Calculated properties

monoclinic hafnium(IV) oxide (space group P21/c, No. 14), Zr–N complex (Zr_Hf–N_i), charge +2, C1 symmetry, local vibrational mode: the 2nd highest of 2, an asymmetric O-N-O stretch by r2SCAN → fractional contribution of the defect's nitrogen atom to the kinetic energy of the mode 0.61, mode kinetic energy fraction on O at 1.38 Å from the defect's N 0.19, mode kinetic energy fraction on O at 1.36 Å from the defect's N 0.14